Computed values

Task: estimate the r²SCAN ΔSCF on r²SCAN+rVV10 geometries result for a surface Ti atom (bonded to 5 N, and to F of the adsorbate; 0.1 Å below the adsorbate-free surface's top heavy atom; one of 2 alike) beside reacted octafluorocyclobutane (split into C4F6 (on Ti) and 2 × F (on Ti)) on bare TiN(100) (coverage 0.86 per nm²) (remark: its lab check passed, but had no case like this; other products may be lower).
Answer: Ti 2p3/2 relative binding energy (substrate line set to zero) 0.13 eV, initial-state term of ΔE_B(Ti 2p3/2) relative to the substrate line 0.21 eV and Ti 2p3/2 core-level shift from the substrate line (final-state part only) -0.08 eV